Crystal & Case & Theory & Remark & Result \\
\hline
amorphous SiO2 with 4.1 OH per nm² & surface O atom (bonded to H and Si, and to Hf of the adsorbate; 0.4 Å below the adsorbate-free surface's top heavy atom) beside intact adsorbed HfF4, coverage 0.69 per nm² & r²SCAN on r²SCAN+rVV10 geometries & one small patch, and a learned potential made the glass; the surface is metastable, as it has a lower form & ground-state q$_{Bader}$(O) -1.47 e; QTAIM charge of O in the presence of the core hole, including the hole's charge -0.88 e \\
reduced-density amorphous InGaZnO$_{4}$ (ρ = 4.75 g cm⁻³) & In atom (bonded to 4 O; to 5 O without the defect; 2.32 Å from the defect) at an O vacancy (charge +2; the missing O was bonded to 1 In and 2 Zn; nearest metals In at 2.3 Å, Zn at 2.5 Å, Zn at 2.8 Å, Ga at 3.2 Å and Ga at 3.4 Å) & LAK on r²SCAN geometries & such values missed their lab check, which had only other elements; a learned potential made the glass & ¹¹⁵In nuclear quadrupole coupling constant (C_Q) 456 MHz \\
bare monoclinic HfO2(-111) & F atom (in C4F5; bonded to C; F-C 1.38 Å; one of 2 alike) of reacted hexafluorobutadiene (split into C4F5 (on Hf and O) and F (on Hf)), coverage 0.76 per nm² & r²SCAN ΔSCF on r²SCAN+rVV10 geometries & its lab check passed, but had no case like this; other products may be lower & F 1s XPS peak position on a binding-energy scale zeroed at the adsorbate-free surface's vacuum level and calibrated with one measured line 692.04 eV \\